{"compound": "CdPb3Se3Te", "space_group": "R3m", "method": "HSE06", "volumetric mass density [g/cc]": 6.923, "average nearest-neighbor distance ⟨dNN⟩ [angstrom]": 2.746, "unit cell dimension a [angstrom]": 10.20, "c-axis length [angstrom]": 8.772, "avg. NN distance at the Pb site (4 neighbors) [angstrom]": 3.032}
{"compound": "In2Sn2BiSb", "space_group": "P-4m2", "method": "r²SCAN", "volumetric mass density [g/cc]": 6.697, "average nearest-neighbor distance ⟨dNN⟩ [angstrom]": 3.168, "average distance from Bi to its 4 nearest neighbors [angstrom]": 3.228, "average distance from Sb to its 4 nearest neighbors [angstrom]": 3.138}
{"compound": "Ti2ZrN3", "space_group": "I4/mmm", "method": "r²SCAN", "volumetric mass density [g/cc]": 6.019, "average nearest-neighbor distance ⟨dNN⟩ [angstrom]": 2.101, "unit cell dimension a [angstrom]": 3.101, "c-axis length [angstrom]": 13.14, "avg. NN distance at the Zr site (6 neighbors) [angstrom]": 2.204}
{"compound": "TiRu2", "space_group": "Fd-3m", "method": "r²SCAN", "volumetric mass density [g/cc]": 9.163, "average nearest-neighbor distance ⟨dNN⟩ [angstrom]": 2.666, "unit cell dimension a [angstrom]": 7.130, "avg. NN distance at the Ru site (6 neighbors) [angstrom]": 2.521}
{"compound": "Cr8Al3C", "space_group": "P422", "method": "r²SCAN", "volumetric mass density [g/cc]": 6.013, "average nearest-neighbor distance ⟨dNN⟩ [angstrom]": 2.271, "unit cell dimension a [angstrom]": 5.485, "c-axis length [angstrom]": 4.671, "avg. NN distance at the Cr site (12 neighbors) [angstrom]": 2.620}
{"compound": "Sr2Ge3Al5", "space_group": "P-4m2", "method": "r²SCAN", "volumetric mass density [g/cc]": 3.933, "average nearest-neighbor distance ⟨dNN⟩ [angstrom]": 2.795, "unit cell dimension a [angstrom]": 4.620, "c-axis length [angstrom]": 10.45, "first-shell ⟨d⟩ at the Ge site [angstrom]": 2.623}
{"compound": "KAgF2", "space_group": "R-3m", "method": "HSE06", "volumetric mass density [g/cc]": 3.370, "average nearest-neighbor distance ⟨dNN⟩ [angstrom]": 2.198, "unit cell dimension a [angstrom]": 3.912, "c-axis length [angstrom]": 20.63, "avg. NN distance at the K site (6 neighbors) [angstrom]": 2.654}
{"compound": "Ge2SnS4", "space_group": "C2/m", "method": "PBEsol", "volumetric mass density [g/cc]": 4.276, "average nearest-neighbor distance ⟨dNN⟩ [angstrom]": 2.521, "unit cell dimension a [angstrom]": 14.29, "unit-cell parameter b [angstrom]": 3.690, "c-axis length [angstrom]": 6.439, "β angle of the conventional unit cell [°]": 116.2}
{"compound": "TiWSe2Te2", "space_group": "P-6m2", "method": "r2SCAN+rVV10", "volumetric mass density [g/cc]": 7.503, "average nearest-neighbor distance ⟨dNN⟩ [angstrom]": 2.652, "unit cell dimension a [angstrom]": 3.469, "c-axis length [angstrom]": 13.69, "avg. NN distance at the Ti site (6 neighbors) [angstrom]": 2.734}
{"compound": "Ca3GaO", "space_group": "Pm-3m", "system": "-0.8% biaxial strain in the (001) plane", "method": "r²SCAN", "remark": "doubtful: the k-mesh, or the interpolation on it, may be too coarse", "volumetric mass density [g/cc]": 3.174, "average nearest-neighbor distance ⟨dNN⟩ [angstrom]": 2.571, "longest Ga bond length in the first coordination shell [angstrom]": 3.373, "strain perpendicular to the (001) plane [%]": 0.654}
{"compound": "rock-salt CdS", "system": "-1% equibiaxial strain in (001)", "method": "r²SCAN", "volumetric mass density [g/cc]": 5.967, "average nearest-neighbor distance ⟨dNN⟩ [angstrom]": 2.703, "minimum first-shell distance around S [angstrom]": 2.703, "longest S bond length in the first coordination shell [angstrom]": 2.752, "strain perpendicular to the (001) plane [%]": 0.814, "experimental value": "unstrained CdS (P63mc): density 4.8 g/cm³ (Ag-activated scintillator)"}
{"compound": "In6AlN7", "space_group": "I-4m2", "method": "r²SCAN", "volumetric mass density [g/cc]": 6.544, "average nearest-neighbor distance ⟨dNN⟩ [angstrom]": 2.111, "unit cell dimension a [angstrom]": 3.463, "c-axis length [angstrom]": 34.44, "avg. NN distance at the N site (4 neighbors) [angstrom]": 2.127}